Calculated properties

Cu2SnSe2S [Cmc21], (100) surface by DFT (r2SCAN) → ionization potential (IP) 4.9 eV
orthorhombic SbAsS3(100) surface [Pnma, no. 62] by r²SCAN+rVV10 → ionization potential (IP) 5.7 eV
cubic HgGa2O4(100) surface [Fd-3m, no. 227] by DFT (r2SCAN) → ionization potential (IP) 6.1 eV
cubic PoO2(311) surface [Fm-3m, no. 225] by DFT (r2SCAN) → ionization potential (IP) 5.6 eV
orthorhombic LiCaAs(210) surface [Pnma, no. 62] by DFT (r2SCAN) → ionization potential (IP) 4.3 eV
orthorhombic SrAg2SiS4(010) surface [I222, no. 23] by r²SCAN+rVV10 → ionization potential (IP) 5.3 eV
BaAl2H8 [R-3m], (10-11) surface by DFT (r2SCAN) → ionization potential (IP) 7.0 eV
HgCd4S5 [R3m], (11-20) surface by DFT (r2SCAN) → ionization potential (IP) 6.1 eV
monoclinic HgIn2Te2(001) surface [P2_1/m, no. 11] by DFT (r2SCAN) → ionization potential (IP) 5.1 eV
HfTiO4 [P21212], (102) surface by DFT (r2SCAN) → ionization potential (IP) 7.8 eV
orthorhombic Cs2WSe4(001) surface [Pnma, no. 62] by r²SCAN+rVV10 → ionization potential (IP) 4.9 eV
AlSiTe3 [R-3], (0001) surface by DFT (r2SCAN) → ionization potential (IP) 5.7 eV
AgSb2F12 [P-1], (001) surface by r²SCAN+rVV10 → ionization potential (IP) 10.3 eV
monoclinic Na3BiO4(10-1) surface [P2/c, no. 13] by DFT (r2SCAN) → ionization potential (IP) 5.5 eV
monoclinic Pb2Ti4O9F2(001) surface [C2/m, no. 12] by r²SCAN+rVV10 → ionization potential (IP) 7.2 eV
orthorhombic RbGe3As3(001) surface [Pnma, no. 62] by r²SCAN+rVV10 → ionization potential (IP) 2.9 eV
beta-Li2BeSiO4(010) surface by r²SCAN+rVV10 → ionization potential (IP) 6.6 eV
triclinic C20H4B2F10(001) surface [P-1, no. 2] by r²SCAN+rVV10 → ionization potential (IP) 6.4 eV
rhombohedral SrNi4O8(0001) surface [R-3m, no. 166] by DFT (r2SCAN) → ionization potential (IP) 2.2 eV
rhombohedral Cd5SeS4(11-20) surface [R3m, no. 160] by r²SCAN+rVV10 → ionization potential (IP) 6.2 eV
wurtz-stannite Ag2CdGeS4(010) surface by r²SCAN+rVV10 → ionization potential (IP) 5.7 eV
triclinic RbH3P2O6(11-1) surface [P-1, no. 2] by r²SCAN+rVV10 → ionization potential (IP) 6.8 eV
tetragonal HgBeTe2(102) surface [I-42d, no. 122] by r²SCAN+rVV10 → ionization potential (IP) 5.3 eV
cubic NaPF6(100) surface [Fm-3m, no. 225] by DFT (r2SCAN) → ionization potential (IP) 9.8 eV